Simulation summary

| Formula | Symmetry | System | Theory | Result |
|---|---|---|---|---|
| K₃AuI | No. 11 | 197Au Mössbauer spectroscopy | r2SCAN+rVV10 | quadrupole splitting (Au) 1.70 mm/s; field gradient Vzz (Au) 15.4 ×10²¹ V/m²; field gradient's asymmetry (Au) 0.49 |
| ScPtZn₂ | No. 59 | - | r2SCAN | field gradient Vzz (Pt) 7.60 ×10²¹ V/m²; field gradient's asymmetry (Pt) 0.14 |